Simulation summary

MS2 predicts that MoHf2C3 in P3m1 (remark: doubtful: it includes the strain energy of another functional's geometry) has a formation energy per atom of 0.05 eV per atom.

DFT (r2SCAN) gives Hg2AgAlTe4 in I-42m, No. 121 a C13 of 37.26 GPa, a C33 of 53.97 GPa, a C44 of 21.97 GPa, a Poisson's ratio (Voigt–Reuss–Hill average) of 0.339, a longitudinal acoustic velocity (polycrystalline average) of 3.120 km s⁻¹ and a vt (polycrystal) of 1.538 km s⁻¹.

DFT (r2SCAN) gives ScGaAl2N4 in P2/m (remark: without LO-TO splitting) a highest-frequency Γ mode without LO–TO splitting of 742 cm⁻¹.

DFT (r2SCAN) predicts that TaZrC2 in P-6, No. 174 has a V/N of 13.5 A^3/atom.

r2SCAN-L predicts that Zn4Pt2GaSi in P-6m2, No. 187 has a DOS near EF (about ±0.2 eV) of 0.166 states/eV per atom.

HSE03 predicts that Zn4AsPN6 in Cm (-1% biaxial strain in the (010) plane) has a calculated band gap of 3.41 eV.

PET-OMat-S (machine-learned potential) gives Ba2SeTe in P4/mmm a V/N of 41.1 A^3/atom.

rev-vdW-DF2 gives ScIn3AlN5 in R3m a me* of 0.13 mₑ.

PET-OMat-S (machine-learned potential) predicts that GaAlIn2As2PSb in Pm, No. 6 has a longitudinal acoustic velocity (polycrystalline average) of 4.375 km s⁻¹, a vt (polycrystal) of 2.466 km s⁻¹ and an elastic-constant Debye temperature TD of 270.9 K.

SCAN+rVV10 gives CdAs2PbO6 in R3 a V/N of 16.2 A^3/atom.

HSEsol predicts that WMoGe2Si2 in Amm2, No. 38 has a DOS near EF (about ±0.2 eV) of 0.060 states/eV per atom.

DFT (r2SCAN) predicts that CuNbO3 in C2/m, No. 12 (+2.4% biaxial strain in (001), no Poisson relaxation) has a mean NN distance of 1.848 Å, a shortest O–X distance (X in the first shell) of 1.789 Å and a longest O–X distance (X = first-shell neighbor) of 2.104 Å.

DFT-PBEsol gives chalcopyrite AgAlSe2 in I-42d (-1% uniaxial strain along [100]) (remark: without LO-TO splitting) a highest-frequency Γ mode without LO–TO splitting of 353 cm⁻¹.

r2SCAN+rVV10 gives Mn2Ge in P63/mmc, No. 194 ((0001) biaxial strain, ε = -0.5%) a net spin moment of 2.10 μB per atom.

SevenNet-0 (machine-learned potential) predicts that BaSrCaF6 in Imm2, No. 44 has a vt (polycrystal) of 2.446 km s⁻¹ and an elastic-constant Debye temperature TD of 316.8 K.

HSE06+D3(BJ) predicts that InGa2S2Se in Cm, No. 8 has a calculated band gap of 2.11 eV.

DFT-PBEsol predicts that K2Mg3GeP4 in C222, No. 21 has a me* of 0.40 mₑ.

vdW-DF-cx predicts that tungsten(III) oxide in P63/mmc, No. 194 has a DOS near EF (about ±0.2 eV) of 0.556 states/eV per atom.

r2SCAN+SOC predicts that LaSc5N6 in P-3m1, No. 164 has a formation energy per atom of -1.98 eV per atom.

DFT-PBEsol predicts that In2CF2 in P-3m1, No. 164 has a C44 of 61.16 GPa, a Poisson's ratio (Voigt–Reuss–Hill average) of 0.322, a longitudinal acoustic velocity (polycrystalline average) of 4.979 km s⁻¹, a vt (polycrystal) of 2.550 km s⁻¹ and an elastic-constant Debye temperature TD of 360.8 K.

DFT (r2SCAN) gives TiMo2 in Cmmm, No. 65 a volumetric mass density of 8.485 g/cc, a mean NN distance of 2.705 Å, a lattice parameter a of 4.468 Å, a unit cell dimension b of 13.41 Å, a cell parameter along the c axis of 3.133 Å and a mean first-shell distance at the Mo site of 2.786 Å.

DFT (r2SCAN) predicts that Ru3Ir in P63/mmc has a lattice parameter a of 5.425 Å, a cell parameter along the c axis of 4.287 Å, a volumetric mass density of 15.06 g/cc, a mean NN distance of 2.652 Å and a minimum nearest-neighbour distance for Ru of 2.649 Å.

DFT (LDA) predicts that Ca3NF3 in Pm-3m, No. 221 has a C44 of 48.39 GPa, a Poisson's ratio (Voigt–Reuss–Hill average) of 0.228, a longitudinal acoustic velocity (polycrystalline average) of 7.474 km s⁻¹, a vt (polycrystal) of 4.436 km s⁻¹ and an elastic-constant Debye temperature TD of 597.2 K.

DFT-PBEsol gives YHf2Rh3 in P4/mmm, No. 123 a bulk modulus of 150 GPa.